Crystal & Space group & System & lab value & Functional & Remark & Electron affinity [eV] \\
\hline
1T-HfS2 & P-3m1 & 2D sheet, 2 layers & - & DFT (LDA) & - & 5.4 \\
BaCdFSb & P4/nmm & (100) surface, 9.3 Å film & - & DFT-PBE & - & 2.4 \\
CeO2S2Zr & R3m & 2D sheet, 1 layer & - & PBE+D3(BJ) & doubtful & 6.3 \\
HfO2 & P21212 & (010) surface, 5.1 Å film & HfO2 (phase not stated): electron affinity = 2.5 eV & optB88-vdW & - & 1.8 \\
α-GeTe & R3m & (11-20) surface, 4.2 Å film & GeTe (R3m): electron affinity = 4.2 eV (2e+20 carriers per cm³, from Al-Al2O3-GeTe junction, tunnelling) & PW91 & - & 4.1 \\
PbS & - & thin film exposing the (110) face, about 8 Å thick, with Ge for the outermost Pb & - & DFT (LDA) & - & 4.8 \\
GaTe & - & 2D sheet & - & HSE06+D3(BJ) & - & 3.4 \\
GeSc2Te4 & I-4m2 & (100) surface, 8.7 Å film & - & DFT-PBEsol & - & 4.2 \\
MgH4ZnO4 & P2/m & sheet, 1 layer & - & PBE+D3(BJ) & - & 1.4 \\
Cl4Th & I41/amd & (110) surface, 9.0 Å film & - & HSEsol & doubtful: the k-points may have missed a band edge, or a crossing of bands & 3.8 \\
ordered InP0.8As0.2 & Imm2 & (100) surface, 6.4 Å film & - & DFT-PBE & - & 4.5 \\
CuPt-type In0.5Ga0.5P & - & (11-20) surface, 4.0 Å film & - & DFT-PBEsol & - & 3.7 \\
AsGa & - & thin film exposing the (110) face, about 10 Å thick & - & PBE+D3 & - & 4.1 \\
Ga5PAs2Sb2 & R3m & (11-20) surface, 8.2 Å film & - & PW91 & - & 4.0 \\
1T-Se2Sn & - & 2D sheet, 5 layers & Se2Sn (P-3m1): electron affinity = 5.18 eV (n-type) & r2SCAN+D3(BJ) & - & 5.3 \\
chalcopyrite P2SiZn & - & (110) surface, 3.8 Å film & - & HSE06@PBE & - & 4.0 \\